Computed values

At the PBE level, O₄SiSn in Pmmm (P = 10 GPa) shows an a of 2.950 Å, a b lattice parameter of 6.319 Å, a c-axis length of 6.428 Å, a crystallographic density Dx of 5.842 g/cm^3, an avg. NN distance rNN of 1.867 Å and a min. Sn–1NN distance of 1.934 Å.

At the PBE level, Al₂O₆PbTi in P4/mmm shows an a of 3.708 Å, a c-axis length of 7.468 Å, a crystallographic density Dx of 6.548 g/cm^3, an avg. NN distance rNN of 1.987 Å, a min. Pb–1NN distance of 2.622 Å and a longest Pb bond length in the first coordination shell of 2.841 Å.